compound & case & method & remark & core-level C 1s binding energy (from the vacuum level, calibrated to one measured line) [eV] & core-level C 1s binding-energy shift (relative to C bonded to 4 H in gaseous CH4) [eV] \\
\hline
gaseous triethylindium (InEt3) & C atom (bonded to 3 H and C; one of 3 alike), isolated molecule & HSE06 ΔSCF on r2SCAN+rVV10 geometries & its lab check passed, but lacked some of these elements & 290.27 & -0.57 \\